Computed values

At the r²SCAN level, Al2 As3 Ga1 (space group Imm2) shows a volume of 22.8 Å³/atom.

At the PBEsol level, the (001) surface of LiAlO2 (space group P41212) (4.7 Å film) shows a mean distance to the nearest neighbour of 1.732 Å, a distance between the film's outermost nuclei of 3.352 Å and a shortest distance between two atoms of 1.670 Å.

According to PBEsol, the (010) surface of InBr (space group Cmcm) (6.0 Å film) has a mean distance to the nearest neighbour of 2.972 Å, a distance between the film's outermost nuclei of 3.466 Å and a shortest distance between two atoms of 2.972 Å.

At the PBE level, Co1 Fe1 (010) (space group P2_1/m) (slab thickness = 8.0 Å) shows a density of states within about 0.2 eV of the Fermi level of 0.944 states/eV per atom, a spin polarisation near the Fermi level of -68.25 % and a largest spin moment on one atom of 2.811 μB.